## Mg2TiNbIr2Zn2 in P-4m2
DFT (PBEsol) results
elastic constant C33: 195.0 GPa
elastic constant C44: 84.48 GPa
Poisson's ratio (Hill average): 0.346
longitudinal speed of sound in a polycrystal: 4.868 km/s
transverse speed of sound in a polycrystal: 2.363 km/s
elastic Debye temperature: 319.3 K